Calculated properties

Crystal & Symmetry & Functional & Remark & Mixing enthalpy with respect to R3m Zn3Ga2O6 and R3m Zn3Al2O6 [meV/atom] \\
\hline
AlGaO6Zn3 & Pm & HSE06 & doubtful: it includes the strain energy of another functional's geometry & 0.595 \\